Simulation summary

[r²SCAN] Sc₂BiO₂ (1 0 1) (space group I4/mmm), t_film = 3.5 Å: surface energy per unit area = 0.8 J/m2
[HSE06] V5Co (space group Cmmm), (010) surface, 6.1 Å film (remark: doubtful: it includes the strain energy of another functional's geometry): surface energy per unit area = 3.3 J/m2
[r²SCAN] In₂Al₂BAs₅ (112̄0) (space group R3m), t_film = 8.0 Å: surface energy per unit area = 0.5 J/m2
[PBEsol] Ta₅Rh₄Pt (1 1 0) (space group P4/mmm), t_film = 4.0 Å: surface energy per unit area = 2.8 J/m2
[PBEsol] Mg5STe4 (space group I-4m2), (100) surface, 4.5 Å film (remark: doubtful: the cells may differ in a second way, such as a distortion that only some of them made, so their differences needn't come from the stated change): surface energy per unit area = 0.3 J/m2
[r²SCAN] MgPbSe₂ (1 0 0) (space group C2/m), t_film = 16.2 Å: surface energy per unit area = 0.6 J/m2
[LDA] WCoPt2 (space group I4/mmm), (100) surface, 7.5 Å film (remark: doubtful: it includes the strain energy of another functional's geometry): surface energy per unit area = 3.4 J/m2
[PBEsol] beta-strontium cyanamide (112̄0), t_film = 5.9 Å: surface energy per unit area = 0.6 J/m2
[HSE06] Hf₃SiN (1 1 0) (space group Cmcm), t_film = 9.6 Å (remark: doubtful: it includes the strain energy of another functional's geometry): surface energy per unit area = 2.4 J/m2
[SevenNet-0 (machine-learned potential)] BaPt₂In (112̄0) (space group R3̄m), t_film = 6.9 Å: surface energy per unit area = 0.7 J/m2
[PBEsol] PbSnS₂ (1 0 0) (space group Pmmn), t_film = 8.2 Å: surface energy per unit area = 0.3 J/m2
[HSE06] CaCu₂Si (101̄0) (space group R3̄m), t_film = 7.1 Å (remark: doubtful: it includes the strain energy of another functional's geometry): surface energy per unit area = 1.3 J/m2
[MACE-MPA-0 (machine-learned potential)] Hf₆GaSb₂ (101̄0) (space group P6̄2m), t_film = 6.5 Å: surface energy per unit area = 1.3 J/m2
[LDA] ZnSe (space group R3m), (11-20) surface, 8.0 Å film (remark: doubtful: it includes the strain energy of another functional's geometry): surface energy per unit area = 0.5 J/m2 [measured: ZnSe (F-43m): surface energy = 0.6 J/m² ((110) face, fracture energy, fracture experiments)]
[PET-OMat-S (machine-learned potential)] HfZr₂CN₂ (1 1 0) (space group I4/mmm), t_film = 11.4 Å: surface energy per unit area = 1.3 J/m2
[HSE06] BaMnF₄ (barium manganese fluoride) (space group Cmc2₁), (0 1 0)-oriented surface, t_film = 15.1 Å (remark: not the ground state): surface energy per unit area = 0.3 J/m2